* SrCaRhGa [R3m, #160]: r²SCAN+rVV10 EFG asymmetry (Rh) 0.00, electric field gradient Vzz at Ga 10.8 ×10²¹ V/m², EFG asymmetry (Ga) 0.00, magnitude of e²qQ/h at the Ga site 44.6 MHz, highest ν_NQR(Ga) 22.3 MHz
* La6As4P [Cmcm]: r²SCAN+rVV10 average atomic basin volume of lanthanum from Bader analysis 25.4 Å^3, average atomic basin volume of arsenic from Bader analysis 34.9 Å^3, average atomic basin volume of phosphorus from Bader analysis 37.9 Å^3
* La3AgSnS7 [P63, #173]: r2SCAN mean net atomic charge of Ag from Bader analysis 0.25 e, mean net atomic charge of La from Bader analysis 1.96 e, mean net atomic charge of Sn from Bader analysis 1.60 e, mean net atomic charge of S from Bader analysis -1.10 e
* La4MgZn3 [Pmmm]: r2SCAN Drude plasma frequency 3.63 eV, root-mean-square Fermi velocity 3.64 ×10⁵ m/s, electrical resistivity times electron MFP 15.7 ×10⁻¹⁶ Ω m², smallest principal plasma frequency 3.44 eV, largest intraband plasma frequency 3.83 eV, resistivity–mean free path product along the best axis 14.1 ×10⁻¹⁶ Ω m²
* Li2GaBO4 [I-4]: r2SCAN effective mass of holes in the a–b plane 3.8 m_0, hole effective mass along the c axis 2.7 m_0
* BaCaGa4 [Immm]: r2SCAN ρ × λ (worst axis) 41.8 ×10⁻¹⁶ Ω m²
* CaCuAs2 [Pnma, #62]: r2SCAN real part of the dielectric function at 633 nm 4.5, imaginary relative permittivity (2nk) at 633 nm 6.2
* Hf3Zn3C [Fd-3m]: r2SCAN CIELAB lightness L* 76, redness (a*) 2, CIELAB b* (+ yellow, − blue) 4, chroma (C*ab) 4
* NaInBr4 [P212121]: r²SCAN+rVV10 shifted to the HSE06 gap refractive index along the a axis at 589 nm 1.91, real part of the refractive index for E ∥ b at 589 nm 1.90, refractive index nc at 589 nm 1.88
* Ru2O5 [C2/m]: r2SCAN E_hull 91 meV per atom, cohesive energy per atom 4.77 eV per atom, ρ 5.38 g/cm^3
* Pd6AuAl2 [Fmmm, #69]: r2SCAN ρ × λ (worst axis) 11.8 ×10⁻¹⁶ Ω m²
* Mg5Pd4Zn [P4/mmm]: r2SCAN calculated bandgap energy 0.00 eV
* FrBi(SO4)2 [R-3]: r2SCAN electron DOS mass mde 0.90 m_0, conduction-band effective DOS at 300 K 2.2e+19 cm^-3, energy of the next conduction band above the lowest one 0.26 eV, effective mass (holes) 10 m_0, mdh* 16 m_0, effective density of states for holes at T = 300 K 1.6e+21 cm^-3
* Ti3Ni4In [P4/mmm, #123]: r2SCAN cell volume per atom 13.8 A^3/atom
* Na2WF7 [C2/c, #15]: r²SCAN+U average atomic basin volume of sodium from Bader analysis 8.7 Å^3, average atomic basin volume of tungsten from Bader analysis 9.1 Å^3, average atomic basin volume of fluorine from Bader analysis 14.4 Å^3
* CsNaSnBr4 [P21/m, #11]: r²SCAN+rVV10 mean net atomic charge of Cs from Bader analysis 0.85 e, mean net atomic charge of Na from Bader analysis 0.87 e, mean net atomic charge of Sn from Bader analysis 1.18 e, mean net atomic charge of Br from Bader analysis -0.72 e